According to RPBE, In at the Σ19 (331)[1-10] symmetric tilt grain boundary in fcc Cu (one solute atom per 1.11 nm²) (remark: the same calculation in r2SCAN missed its lab check) has a segregation energy from a substitutional site in bulk Cu (negative if bound) (most stable site) of -0.39 eV.